1. Mo (Im$\bar{3}$m), unsupported (111) film with a thickness of 2.28 nm, made, 25 atomic layers, 300 K, current along [10-1]: PBEsol + non-self-consistent spin-orbit coupling on rescaled r2SCAN geometries (remark: not checked against measurements) width-normalised ballistic conductance for a chemical potential shift of -0.2 eV 15.8 G₀/nm, width-normalised ballistic conductance for a chemical potential shift of -0.1 eV 15.2 G₀/nm, width-normalised ballistic conductance for a chemical potential shift of +0.1 eV 13.4 G₀/nm, width-normalised ballistic conductance for a chemical potential shift of +0.2 eV 15.3 G₀/nm
2. the reaction Al(CH3CH(CH2)CH3)2(Cp)* → Al(CH3CH(CH2)CH3)(Cp)* + CH3CH(CH2)CH3* on Al-terminated θ-CuAl2(001): RPBE//rev-vdW-DF2 transition-state energy referenced to the vapour-phase reactant 0.71 eV